Within PBE0-D3(BJ)//ωB97X-D3(BJ), the electron-impact fragmentation of WClBr₂ gas into the cation WBr₂⁺ and the atomic anion Cl⁻ (remark: not checked against measurements) is found to have a thermochemical threshold Eth(0 K) of 8.76 eV.